Computed values

## monoclinic ZrO2 in P21/c, vanadium (V, which isn't a vacancy) on Zr's site, charge -1, spin 1, about C1 symmetry, nucleus: O with 3 Zr at 2.13 to 2.21 Å and 1 V at 2.33 Å, 2.33 Å from the atom with the most spin
HSE results
oxygen-17 hyperfine interaction tensor eigenvalue closest to zero: 0.24 MHz
¹⁷O principal hyperfine coupling constant (middle by magnitude): 0.79 MHz
oxygen-17 hyperfine interaction tensor eigenvalue farthest from zero: 2.81 MHz
core spin-polarisation contribution to A_iso(¹⁷O): -0.57 MHz

## monoclinic HfO₂, Pd dopant on a Hf site, charge +2, spin 1, about C1 symmetry, nucleus: O with 3 Hf at 2.06 to 2.12 Å, 4.68 Å from the atom with the most spin
HSE results
oxygen-17 hyperfine interaction tensor eigenvalue closest to zero: 1.11 MHz
¹⁷O principal hyperfine coupling constant (middle by magnitude): 1.38 MHz
oxygen-17 hyperfine interaction tensor eigenvalue farthest from zero: -22.1 MHz
core spin-polarisation contribution to A_iso(¹⁷O): 6.59 MHz

## sapphire (Al₂O₃), Ga dopant on an Al site neighboring an Y dopant on an Al site, charge -1, spin 1/2, about C1 symmetry, nucleus: O with 3 Al at 1.84 to 1.94 Å and 1 Ga at 1.94 Å, 1.94 Å from the atom with the most spin
HSE results
remark: this charge is never the stable one
oxygen-17 hyperfine interaction tensor eigenvalue closest to zero: -111 MHz
¹⁷O principal hyperfine coupling constant (middle by magnitude): -111 MHz
oxygen-17 hyperfine interaction tensor eigenvalue farthest from zero: -147 MHz
core spin-polarisation contribution to A_iso(¹⁷O): 7.71 MHz